{"formula": "beryllium monosulfide", "sg": "P42/mnm", "xc": "r²SCAN", "theoretical density [g/cm3]": 2.25, "cohesive energy of the solid [eV/atom]": 4.53, "experiment": "BeS (F-43m): cohesive energy 200 kcal/mol, or 4.34 eV per atom (four-coordinate structure); BeS (cubic, F-43m): density 2.36 g/cm³ (298 K)"}
{"formula": "PbZn3S4", "sg": "I-42m", "xc": "r2SCAN+rVV10", "theoretical density [g/cm3]": 4.90, "energy relative to competing phases [meV atom⁻¹]": 149, "cohesive energy of the solid [eV/atom]": 3.31}
{"formula": "ScHf3ZrC2N3", "sg": "Cmmm", "xc": "r²SCAN", "theoretical density [g/cm3]": 10.21, "energy relative to competing phases [meV atom⁻¹]": 17, "cohesive energy of the solid [eV/atom]": 7.55, "DOS at the Fermi level [per eV per atom]": 0.20}
{"formula": "Hf5In7Ga5Sn3", "sg": "F222", "xc": "LDA", "theoretical density [g/cm3]": 10.31, "energy relative to competing phases [meV atom⁻¹]": 61, "DOS at the Fermi level [per eV per atom]": 0.24}
{"formula": "DyUO4", "sg": "I41/amd", "xc": "r²SCAN", "theoretical density [g/cm3]": 10.19, "energy relative to competing phases [meV atom⁻¹]": 23}
{"formula": "titanium(II) telluride", "sg": "P63/mmc", "xc": "r²SCAN", "theoretical density [g/cm3]": 6.29, "energy relative to competing phases [meV atom⁻¹]": 57, "cohesive energy of the solid [eV/atom]": 4.24, "DOS at the Fermi level [per eV per atom]": 0.48}
{"formula": "HfNiP", "sg": "Pnma", "xc": "r²SCAN", "theoretical density [g/cm3]": 10.84, "energy relative to competing phases [meV atom⁻¹]": 47, "cohesive energy of the solid [eV/atom]": 5.91, "DOS at the Fermi level [per eV per atom]": 0.44}
{"formula": "Hf6Rh7As3Te4", "sg": "R3", "xc": "r²SCAN", "theoretical density [g/cm3]": 10.24, "energy relative to competing phases [meV atom⁻¹]": 67, "cohesive energy of the solid [eV/atom]": 5.64}